Computed values

compound; symmetry; method; net magnetization [μB/atom]
Na₂HgGeTe₄; No. 82; HSEsol; 0.0